DFT results

When Sr2YBiCu2O7 [Ima2] is calculated with r²SCAN, the CBM effective mass is 1.00 m₀. We ran r2SCAN+rVV10 on BaAgScTe3 [P21/m] and found that its CBM effective mass is 0.54 m₀.